Computed values

formula  space group  functional  result
Ga2MgSr4  R-3m, No. 166  r2SCAN meta-GGA  Sr 4d partial density of states at the Fermi level per eV per Sr atom 0.48; Ga 4s partial density of states at the Fermi level per eV per Ga atom 0.009; Ga 4p partial density of states at the Fermi level per eV per Ga atom 1.23
C20H8NiS12  P-1, No. 2  r2SCAN+rVV10  Ni 3d partial density of states at the Fermi level per eV per Ni atom 0.22; C 2p partial density of states at the Fermi level per eV per C atom 0.048; H 1s partial density of states at the Fermi level per eV per H atom 0.00; S 3p partial density of states at the Fermi level per eV per S atom 0.15
Ni2Sc3Zn4  C2/m, No. 12  r2SCAN meta-GGA  Sc 3d partial density of states at the Fermi level per eV per Sc atom 0.78; Ni 3d partial density of states at the Fermi level per eV per Ni atom 0.36; Zn 3d partial density of states at the Fermi level per eV per Zn atom 0.009
Hf3Ni  Pm-3n, No. 223  r2SCAN meta-GGA  Hf 5d partial density of states at the Fermi level per eV per Hf atom 1.30; Ni 3d partial density of states at the Fermi level per eV per Ni atom 0.48
Ta3Nb4Sn  P4/mmm  r2SCAN meta-GGA  Ta 5d partial density of states at the Fermi level per eV per Ta atom 0.80; Nb 4d partial density of states at the Fermi level per eV per Nb atom 0.92; Sn 5s partial density of states at the Fermi level per eV per Sn atom 0.074; Sn 5p partial density of states at the Fermi level per eV per Sn atom 0.26
Ag2BaGaTe4  I-42m, No. 121  r2SCAN+rVV10  Ag 4d partial density of states at the Fermi level per eV per Ag atom 0.25; Ba 5d partial density of states at the Fermi level per eV per Ba atom 0.10; Ga 4s partial density of states at the Fermi level per eV per Ga atom 0.004; Ga 4p partial density of states at the Fermi level per eV per Ga atom 0.075; Te 5s partial density of states at the Fermi level per eV per Te atom 0.013; Te 5p partial density of states at the Fermi level per eV per Te atom 0.62
CoFeScSi2  I-4m2, No. 119  r2SCAN meta-GGA  Sc 3d partial density of states at the Fermi level per eV per Sc atom 0.49; Fe 3d partial density of states at the Fermi level per eV per Fe atom 0.76; Co 3d partial density of states at the Fermi level per eV per Co atom 0.41; Si 3p partial density of states at the Fermi level per eV per Si atom 0.12
La2Te  Cmcm  r2SCAN+rVV10  La 5d partial density of states at the Fermi level per eV per La atom 1.05; La 4f partial density of states at the Fermi level per eV per La atom 0.10; Te 5s partial density of states at the Fermi level per eV per Te atom 0.011; Te 5p partial density of states at the Fermi level per eV per Te atom 0.066
Ca2CoGe4Ni3  P-4m2, No. 115  r2SCAN meta-GGA  Ca 3d partial density of states at the Fermi level per eV per Ca atom 0.30; Co 3d partial density of states at the Fermi level per eV per Co atom 0.65; Ni 3d partial density of states at the Fermi level per eV per Ni atom 0.43; Ge 4s partial density of states at the Fermi level per eV per Ge atom 0.029; Ge 4p partial density of states at the Fermi level per eV per Ge atom 0.34
CHf2Ni  Cmcm, No. 63  r2SCAN meta-GGA  Hf 5d partial density of states at the Fermi level per eV per Hf atom 0.45; Ni 3d partial density of states at the Fermi level per eV per Ni atom 0.35; C 2p partial density of states at the Fermi level per eV per C atom 0.12
Hf2Li2Se6U  C2/m, No. 12  r2SCAN meta-GGA  U 6d partial density of states at the Fermi level per eV per U atom 0.58; U 5f partial density of states at the Fermi level per eV per U atom 0.30; Hf 5d partial density of states at the Fermi level per eV per Hf atom 0.87; Se 4p partial density of states at the Fermi level per eV per Se atom 0.076
Ge3Hf3Rh  C2/m, No. 12  r2SCAN meta-GGA  Hf 5d partial density of states at the Fermi level per eV per Hf atom 0.57; Rh 4d partial density of states at the Fermi level per eV per Rh atom 0.48; Ge 4s partial density of states at the Fermi level per eV per Ge atom 0.008; Ge 4p partial density of states at the Fermi level per eV per Ge atom 0.13
ErMoC2  Pnma  r2SCAN meta-GGA  Er 5d partial density of states at the Fermi level per eV per Er atom 0.29; Mo 4d partial density of states at the Fermi level per eV per Mo atom 0.63; C 2p partial density of states at the Fermi level per eV per C atom 0.20
CaIrY  C2/m, No. 12  r2SCAN meta-GGA  Ca 3d partial density of states at the Fermi level per eV per Ca atom 0.29; Y 4d partial density of states at the Fermi level per eV per Y atom 0.76; Ir 5d partial density of states at the Fermi level per eV per Ir atom 0.29
Al3Au2Ca2Ga  Cm, No. 8  r2SCAN meta-GGA  Ca 3d partial density of states at the Fermi level per eV per Ca atom 0.31; Au 5d partial density of states at the Fermi level per eV per Au atom 0.049; Ga 4s partial density of states at the Fermi level per eV per Ga atom 0.029; Ga 4p partial density of states at the Fermi level per eV per Ga atom 0.30; Al 3p partial density of states at the Fermi level per eV per Al atom 0.27
Al4Pd2Sr3  C2/m, No. 12  r2SCAN meta-GGA  Sr 4d partial density of states at the Fermi level per eV per Sr atom 0.52; Pd 4d partial density of states at the Fermi level per eV per Pd atom 0.16; Al 3p partial density of states at the Fermi level per eV per Al atom 0.64